YSeI [Pmmn], on the lattice of YSI | r2SCAN+rVV10 | calculated lowest direct band-gap energy E_dir: 2.447 eV
BaSiF [R-3m] | r2SCAN meta-GGA | enthalpy of formation: -2.24 eV/atom